Simulation summary

1. B2 WMo (Pm-3m), (110) surface, 8.9 Å film: DFT (PBEsol) workfunction 4.8 eV
2. bcc Fe(111) surface, thickness t = 9.8 Å: PW91 workfunction 3.4 eV; vs experiment: work function = 4.3 eV (single crystal, (111) face)
3. Au₄MnSc(010) surface (C2/m), thickness t = 5.4 Å: DFT-LDA workfunction 4.4 eV
4. PtNi(112̄0) surface (R3̄m), thickness t = 9.4 Å: DFT (PBEsol) workfunction 5.0 eV